Calculated properties

r2SCAN gives NbBe3 in #166 a density of 4.74 g/cm³, an energy above competing phases of -39 meV/atom, a cohesive energy of 4.72 eV/atom and a states at Fermi level of 0.29 per eV per atom. Experimentally, it has a density of 4.726 g/cm³ (X-ray density).

r2SCAN predicts that Ba3MoB2O9 in #1 has a density of 4.95 g/cm³, an energy above competing phases of 45 meV/atom and a cohesive energy of 6.16 eV/atom.

r2SCAN predicts that LaYBeO4 in P21/c has a density of 6.12 g/cm³, an energy above competing phases of 27 meV/atom and a cohesive energy of 6.84 eV/atom.

r2SCAN gives Sc3GaC in #221 a density of 4.04 g/cm³, an energy above competing phases of -154 meV/atom, a cohesive energy of 5.29 eV/atom and a states at Fermi level of 0.07 per eV per atom.

r2SCAN+rVV10 gives CsRb2Au3Bi2 in #166 a density of 8.03 g/cm³, an energy above competing phases of -14 meV/atom and a cohesive energy of 2.81 eV/atom.

r2SCAN+D4 gives HfBBi in P-3m1 a density of 11.62 g/cm³ and a states at Fermi level of 0.24 per eV per atom.

r2SCAN+rVV10 gives NaMnSe2 in Pm a density of 4.00 g/cm³, an energy above competing phases of 190 meV/atom and a cohesive energy of 3.32 eV/atom.

r2SCAN+rVV10 predicts that KBi2CdO6 in #2 has a density of 5.93 g/cm³, an energy above competing phases of 105 meV/atom and a cohesive energy of 3.63 eV/atom.

r2SCAN predicts that OsReCl6 in #162 has a density of 4.86 g/cm³, an energy above competing phases of 124 meV/atom, a cohesive energy of 3.54 eV/atom and a states at Fermi level of 0.31 per eV per atom.

r2SCAN gives Ni4SiAs in #31 a density of 7.99 g/cm³, a cohesive energy of 4.71 eV/atom and a states at Fermi level of 0.52 per eV per atom.

PBE gives TaNi2Be in #225 a density of 10.46 g/cm³, an energy above competing phases of 150 meV/atom, a cohesive energy of 5.58 eV/atom and a states at Fermi level of 0.87 per eV per atom.

r2SCAN predicts that Ra3BaCo4O12 in #25 has a density of 7.58 g/cm³, an energy above competing phases of -7 meV/atom, a cohesive energy of 4.98 eV/atom and a states at Fermi level of 0.37 per eV per atom.